{"formula": "monoclinic HfO2", "sg": "P21/c", "case": "(010) surface, 5.2 Å film", "xc": "PBEsol", "surface energy γ [J/m2]": 2.69}
{"formula": "NbP", "sg": "I41md", "case": "(110) surface, 7.1 Å film", "xc": "LDA", "remark": "doubtful: it includes the strain energy of another functional's geometry", "surface energy γ [J/m2]": 2.62}
{"formula": "Cd3In", "sg": "R-3m", "case": "(10-10) surface, 4.8 Å film", "xc": "r2SCAN", "remark": "doubtful: it includes the strain energy of another functional's geometry", "surface energy γ [J/m2]": 0.51}
{"formula": "orthorhombic Ni₂CuSn", "sg": "No. 40", "case": "(100) surface, 8.5 Å film", "xc": "PBE", "remark": "doubtful: it includes the strain energy of another functional's geometry", "surface energy γ [J/m2]": 1.06}